Simulation summary

formula  symmetry  system  functional  magnetic moment [μB per atom]
Co3Sn2 intermetallic  R-3m, No. 166  +4.5% biaxial strain in the (0001) plane  r2SCAN  0.89